According to DFT (r2SCAN), Ti2W3Ni (space group C2) (under 4 GPa) has an atomic volume of 15.1 A^3/atom.
Measurements on TiO2 (anatase, I41/amd) find a band gap of 3.18 eV. At the HSEsol level, TiO2 (space group P3_121) shows a calculated band gap of 5.04 eV.